DFT results

[r2SCAN + T-matrix and Boltzmann transport] alpha-Al2O3, Sn substituting for Al, defect charge -1, concentration 1e20 cm⁻³, carrier-phonon scattering not included (remark: this method missed its lab check on dopants that give free carriers; the defect's scattering is probably a little low): mean defect scattering rate of 2 THz phonons = 2.5 ns⁻¹, mean defect scattering rate of 3 THz phonons = 44 ns⁻¹, mean defect scattering rate of 4 THz phonons = 390 ns⁻¹, mean defect scattering rate of 6 THz phonons = 120 ns⁻¹, mean defect scattering rate of 8 THz phonons = 160 ns⁻¹, mean defect scattering rate of 12 THz phonons = 230 ns⁻¹
[PBEsol (partly with r2SCAN force constants) + T-matrix and Boltzmann transport] 3C-SiC [F-43m], Cl interstitial, defect charge +1, concentration 1e20 cm⁻³, carrier-phonon scattering not included (remark: the same calculation in r2SCAN missed its lab check on dopants that give free carriers; the defect's scattering is probably a little low; from a small supercell, whose images affect the defect strongly): mean defect scattering rate of 2 THz phonons = 0.27 ns⁻¹, mean defect scattering rate of 3 THz phonons = 2.4 ns⁻¹, mean defect scattering rate of 4 THz phonons = 63 ns⁻¹, mean defect scattering rate of 6 THz phonons = 98 ns⁻¹, mean defect scattering rate of 8 THz phonons = 130 ns⁻¹, mean defect scattering rate of 12 THz phonons = 65 ns⁻¹
[PBEsol (partly with r2SCAN force constants) + T-matrix and Boltzmann transport] cubic diamond (C), substitutional Rh dopant, defect charge +1, concentration 1e20 cm⁻³, carrier-phonon scattering not included (remark: the same calculation in r2SCAN missed its lab check on dopants that give free carriers; from a small supercell, whose images affect the defect strongly): mean defect scattering rate of 4 THz phonons = 8.9 ns⁻¹, mean defect scattering rate of 6 THz phonons = 1100 ns⁻¹, mean defect scattering rate of 8 THz phonons = 76 ns⁻¹, mean defect scattering rate of 12 THz phonons = 43 ns⁻¹, mean defect scattering rate of 16 THz phonons = 97 ns⁻¹, mean defect scattering rate of 24 THz phonons = 100 ns⁻¹